DFT results

* aqueous Si-O scission with HF as the etching species (Si(OSiH₃)F₂-OSiH₃ cluster for SiO₂), associative pathway, 3 additional explicit waters, etchant concentration 1 mol/L: DLPNO-CCSD(T)/CBS//B3LYP-D4 plus ωB97M-V/SMD solvation (remark: this method missed its lab check; the change with temperature is unreliable) log10 of the Eyring rate constant per bond (s⁻¹) at 80 °C and 1 M etchant 3.5
* aqueous-phase reaction of HF with Si(SiH₃)₂(OH)-SiH₃ (Si cluster model) that breaks the Si-Si bond, associative pathway, 4 additional explicit waters, etchant concentration 1 mol/L: LC-ωPBE-D3(BJ)/SMD//B3LYP-D4 (remark: this method missed its lab check) free energy of the product complex with respect to the isolated reactants at 25 °C -68.0 kJ mol⁻¹
* the reaction BI3* → BI2* + I* on Mo(110) precovered with 23.2 B per nm², 1.12 nm² cell: r2SCAN+rVV10//rev-vdW-DF2 (remark: the same calculation in rev-vdW-DF2 missed its lab check on clean surfaces' barriers) reverse reaction barrier with respect to separately adsorbed products 0.78 eV, ETS relative to the gas-phase reactant -1.64 eV
* monoclinic HfO2 [P21/c], Ti on Hf's site next to interstitial O, charge +2: r2SCAN (remark: such values missed their lab check) O 1s initial-state CLS (binding-energy scale, perfect-crystal reference) of one atom at a distance of 2.9 Å from the defect centre 0.85 eV, O 1s ΔBE (initial state, defective minus perfect crystal, 2-atom average at 3.1 Å from the defect center) 0.40 eV, O 1s initial-state CLS (binding-energy scale, perfect-crystal reference) of one atom at a distance of 3.4 Å from the defect centre 0.50 eV, O 1s initial-state CLS (binding-energy scale, perfect-crystal reference) of one atom at a distance of 3.7 Å from the defect centre 0.34 eV
* gas-phase oxygen atom transfer (OAT) reaction of WOCl₄ with CO forming WCl₄ and CO₂: ωB97M-V//ωB97X-D3(BJ) (remark: this method missed its lab check on activation energies; part of the path wasn't followed, so the barrier may be higher; a far lower saddle may exist; strong spin-orbit coupling is left out) activation enthalpy ΔH‡ at 298 K for the singlet pathway from isolated reactants 166.5 kJ mol⁻¹
* FeSi-type ruthenium monosilicide [No. 198], fluorine dopant on a silicon site (F_Si), Δμi = 0 for all elements, relative to the elemental phases: HSE06 (remark: an unsure finite-size correction; not checked against measurements) formation energy (EF = Eg/2) 2.81 eV, favored charge state for the Fermi level at the gap center -1 e, defect formation energy at the valence band maximum (q = +1) 2.60 eV, defect formation energy at the valence band maximum (q = -1) 3.19 eV
* hexagonal indium nitride, copper dopant on an indium site (Cu_In): HSE06 (remark: an unsure finite-size correction; less sure for a partly filled d or f shell; this method missed its lab check) trap level Et − Ev (2+/0) 0.65 eV, trap depth Ec − Et (2+/0) 0.03 eV
* isolated neutral Ar–Ca atom pair, lowest-lying state found, classical elastic scattering, repulsive part of the interaction, vs. relative kinetic energy: scalar-relativistic LDA (remark: not checked against measurements) diffusion cross-section Q⁽¹⁾ at E = 100 eV 3.65 Å², diffusion cross-section Q⁽¹⁾ at E = 300 eV 2.03 Å², diffusion cross-section Q⁽¹⁾ at E = 1000 eV 0.925 Å², diffusion cross-section Q⁽¹⁾ at E = 3000 eV 0.403 Å²
* IrAl [No. 221], randomly distributed Ir_Al substitutional defects, 24% of Al sites, equivalent to 11.8 per 100 total lattice sites: LDA on PBEsol geometries (remark: a cell changed shape, which a film might not allow) density of states at the Fermi level 0.48 states/(eV atom)
* uncovered Ag(111) surface, 0.86 nm^2 surface supercell: r2SCAN+rVV10 electron work function 4.50 eV
* *HN(CH₃)₂ → *N(CH₃)₂ + *H on theta-CuAl₂(001) (Al-terminated): harmonic transition-state theory on RPBE//rev-vdW-DF2 log10 kf(200 °C) in s⁻¹ 4.9, log10 kf(300 °C) in s⁻¹ 6.4, log10 kf(400 °C) in s⁻¹ 7.4, lg(k_rev/s⁻¹) at 300 °C, site-normalised, unit coverages 6.5, log₁₀ of the surface reaction probability per collision from the gas phase at 300 °C -6.4
* RP-type layered perovskite Sr₃Zr₂O₇, (001) film at -2% biaxial strain, space group Cmc21, the ideal Ruddlesden-Popper cell's axes a ≤ b: LDA (remark: the same calculation in r2SCAN+rVV10 missed its lab check; r2SCAN+rVV10 missed a lab check of how strain shifts anatase's soft mode) soft-mode frequency (E ∥ a) 148 1/cm, soft phonon frequency for polarization along b 148 1/cm, soft-mode wavenumber along c 194 1/cm, relative contribution of the soft mode to the lattice dielectric constant along a 0.11, soft-mode fraction of the ionic dielectric constant along b 0.11, soft-mode fraction of the ionic dielectric tensor component ε_ion,cc 0.18
* isolated neutral H–Y atom pair, lowest state found, referenced to the free atoms: scalar-relativistic MP2 (remark: not checked against measurements) two-body interaction energy at 0.05 Å separation 7493.3 eV, two-body interaction energy at 0.07 Å separation 4695.6 eV, two-body interaction energy at 0.1 Å separation 2757.0 eV, two-body interaction energy at 0.125 Å separation 1920.0 eV, two-body interaction energy at 0.15 Å separation 1396.0 eV, two-body interaction energy at 0.2 Å separation 808.2 eV
* splitting of a free TaCl₄Br molecule into neutral TaCl₃Br and Cl fragments: B2GP-PLYP-D3(BJ)//ωB97X-D3(BJ) (remark: not checked against measurements) D_0 3.71 eV
* a single Mo adatom on Ru(0001) with W in a quarter of its top layer: r2SCAN+rVV10 (remark: the added element's arrangement is assumed) nearest-neighbor Ru distance at the saddle point of the minimum-barrier hop 2.23 angstrom, Δz from the clean surface's topmost atom, at the saddle point of the hop with the lowest activation energy 1.83 angstrom, QTAIM (Bader) charge at the saddle point of the lowest-barrier hop 0.32 e, magnitude of the adatom's Hirshfeld magnetic moment (spin only) at the easiest hop's transition state 0.00 Bohr magnetons
* CoSi2 [Fm-3m], (221) surface, outer planes as cut: Si2/Co/Si2/Co at depths of 0.0/0.4/0.9/1.3 Å: RPBE//rev-vdW-DF2 (remark: not checked against measurements) specific surface energy (at mid-range chemical potentials) 1.56 J/m2
* La-doped wurtzite AlN with La on 33.3% of cation sites, (0001) film, -1% epitaxial strain, one Al₃₂La₁₆N₄₈ SQS supercell: LDA (remark: the same calculation in HSE06 missed its lab check) computed band-gap energy (counting any defect levels) 1.79 eV
* Q³ α-cristobalite SiO₂(101) surface (4.9 SiOH nm⁻²), band of the O-H stretch of OH bonded to Si (one mode per cell) at the reacting site after the step O-HfCl3* + NH3 → O-HfCl2(NH2)* + HCl (earlier: HfCl4 binds at O-H and loses Cl as HCl), supercell cross-section 1.6 nm²: PBEsol (remark: not checked against measurements; the product may have lower forms) surface-normal component of the infrared intensity per cell 1.3 km/mol
* isolated neutral Te–W atom pair, spin-polarized (unrestricted), lowest state found: scalar-relativistic Hartree-Fock (remark: unlike r2SCAN's) Nα − Nβ at R = 0.45 Å 2, Nα − Nβ at R = 1.4 Å 6, Nα − Nβ at R = 1.5 Å 6, Nα − Nβ at R = 1.6 Å 4, Nα − Nβ at R = 1.8 Å 4, Nα − Nβ at R = 2 Å 4
* clean silicon (001) surface with a 2×1 reconstruction, reaction GeH3SiH3(g) → GeH3* + SiH3* (dissociative adsorption; the two halves go to opposite ends of two neighbouring dimers) at whichever two nearby dimer atoms give the lowest path (bare Si and bare Si), periodic surface cell, 2.36 nm²: r2SCAN+rVV10 (remark: this method missed its lab check on barriers; other bonds change too) forward reaction barrier from the adsorbed state 0.47 eV, transition-state energy relative to the separated reactants -0.25 eV, reverse barrier 3.21 eV, overall energy barrier (largest rise from any state to a later one) 0.47 eV
* bare amorphous InGaZnO4, reaction NH3 → NH2* + H* (dissociative adsorption), 1.16 nm² cell: r2SCAN+rVV10 (remark: one patch of a glass that a learned potential made) change in the cell's outward dipole (with the products adsorbed, from the surface before the step) 0.51 e Å
* the gas-phase reaction InCl3(NCMe) → InCl3 + MeCN, NCMe: acetonitrile: PBE0-D3(BJ) In-N bond distance to the departing ligand in the reactant complex 2.289 angstrom, total bond order to the leaving ligand (Wiberg-Mayer analysis) 0.36, relaxed bond force constant k_relaxed for the bond that dissociates 77 N/m, net charge on the dissociating ligand in the undissociated reactant from Bader analysis 0.10 e, electronic bond dissociation energy without fragment relaxation 104 kJ mol⁻¹
* surface reaction CH₃CHC(O)CHCCC_ads → CH₂CHC(O)CHCCC_ads + H_ads on single-crystal Ir(211): harmonic transition-state theory on optB88-vdW//rev-vdW-DF2 (remark: the same calculation in rev-vdW-DF2 missed its lab check on barriers) log10 kf(200 °C) in s⁻¹ 7.0, log10 kf(300 °C) in s⁻¹ 8.0, log10 kf(400 °C) in s⁻¹ 8.7, lg(k_rev/s⁻¹) at 300 °C, site-normalised, unit coverages 3.7
* HSO₄(1−) (solvent: water), singlet, protonated at sulfuryl O; ligand, in any protonation state: sulfate: B3LYP-D4/C-PCM with 12 explicit outer waters mean number of hydrogen bonds accepted from the solute by outer-shell water molecules 1, average number of HBs accepted from the outer solvating waters 6
* gaseous Mo(NH2)4⁺, doublet, cation of: tetraamidomolybdenum: ωB97X-D3(BJ) centre-to-ligand Mo–N distance 1.886 angstrom, smallest angle subtended at molybdenum by two bonded nitrogen atoms 107 deg, θ_max(N–Mo–N) 114 deg
* non-crystalline In–Ga–Zn oxide with [In]:[Ga]:[Zn] = 2:2:1, O atom (of a hydroxyl; neighbours Zn at 2.00 Å (which has 4 O), Ga at 2.01 Å (6 O), In at 2.31 Å (6 O); H at 0.975 Å; 0.98 Å from the defect) at interstitial H (charge -1; as a hydroxyl; nearest metals Ga at 2.4 Å, In at 2.4 Å, Zn at 2.5 Å, Zn at 2.7 Å and In at 3.1 Å): r2SCAN (remark: such values missed their lab check; a learned potential made the glass; metals trap two of the electrons, and in HSE06 such forms are almost never as stable as charge +1; includes a lasting rearrangement of the glass) ¹⁷O NMR quadrupolar coupling parameter C_Q -5.36 MHz, asymmetry parameter η of the electric field gradient tensor 0.33
* platinum dialuminide (210) [No. 225], outer planes as cut: Pt/Al2/Pt/Al2 at depths of 0.0/0.7/1.3/2.0 Å: optB88-vdW//rev-vdW-DF2 (remark: not checked against measurements) vacuum work function 4.56 eV
* osmium monosilicide [No. 221], anti-site disordering, long-range order parameter S = 0.75, with 1 fully ordered and 0 fully disordered: r2SCAN on PBEsol geometries (remark: run without spin, though such a defect may be magnetic; the lattice partly rebuilt itself on relaxing) approximate Si share of the projected DOS at the Fermi level 13 %, approximate Os share of the projected DOS at the Fermi level 87 %
* Be-doped wurtzite ZnO with Be on 25% of cation sites, (0001) film, +3% epitaxial strain, one Zn₃₆Be₁₂O₄₈ SQS supercell: r2SCAN+rVV10 mean Bader net atomic charge on zinc 1.29 e, mean Bader net atomic charge on beryllium 1.77 e, mean Bader net atomic charge on oxygen -1.41 e
* bare NiAl(110), N atom (bonded to H and 2 C, and to Al of the surface) of intact adsorbed HNMe2, coverage 1.08 per nm²: PBEsol ΔSCF on r2SCAN+rVV10 geometries (remark: not checked against measurements) core-level N 1s binding-energy shift (relative to N bonded to H and 2 C in gaseous HNMe2, after adding the adsorbate-free surface's work function) 0.22 eV
* amorphous In-Ga oxide (In:Ga = 3:1), O atom (bonded to 2 In and 1 Ga; 3.73 Å from the defect) at an O vacancy holding one H (charge +1; as H on metal; the missing O was bonded to 1 In and 2 Ga; nearest metals Ga at 2.1 Å, In at 2.3 Å, Ga at 2.7 Å, Ga at 3.3 Å and In at 3.5 Å): r2SCAN (remark: such values missed their lab check; a learned potential made the glass) ¹⁷O NMR quadrupolar coupling parameter C_Q 4.54 MHz, asymmetry parameter η of the electric field gradient tensor 0.55
* monoclinic P21/c HfO₂ with 6.25% cation-site Dy doping and 1.56% of O sites vacant for charge compensation, zero pressure, one Hf₃₀Dy₂O₆₃ SQS: LDA (remark: not checked against measurements) shortest cell edge in the pseudocubic setting 5.086 angstrom, intermediate pseudocubic lattice constant 5.148 angstrom, largest of the three pseudocubic cell lengths 5.243 angstrom